Simulation summary

DFT-PBEsol predicts that SrCaZrPbO6 (R3) has a static dielectric constant κ of 21.9.
DFT-r2SCAN predicts that BeZn2Te3 (P3m1) (at 1 GPa) has a static dielectric constant κ of 9.6.
DFT-r2SCAN predicts that KIrTe2 (P63/mmc) has a static dielectric constant κ of 12.8.
DFT-r2SCAN predicts that KBe2BO3F2 (R32) (-0.75% biaxial strain in the (10-10) plane) has a static dielectric constant κ of 5.1.
DFT-r2SCAN predicts that Zn2SnSiO6 (R3) (ε_biax = +1.2% in the (11-20) plane) has a static dielectric constant κ of 17.9.
DFT-PBEsol predicts that Sr3CaN2Br2 (Pm) has a static dielectric constant κ of 15.2.
DFT-r2SCAN gives BaCdO2 (Pnma) (in the SrCdO2 lattice) a static dielectric constant κ of 12.9.
DFT-r2SCAN predicts that CuAlCl4 (I-4) has a static dielectric constant κ of 4.3.
DFT-r2SCAN gives CaB2O4 (Cccm) a static dielectric constant κ of 7.7.
DFT-r2SCAN gives Cs3RbS2 (P-4m2) (under 1 GPa) a static dielectric constant κ of 6.2.
DFT-PBEsol predicts that CsKAgSb (Ama2) has a static dielectric constant κ of 12.7.
DFT-PBEsol predicts that BeCd3Se4 (I-42m) (remark: doubtful) has a static dielectric constant κ of 10.7.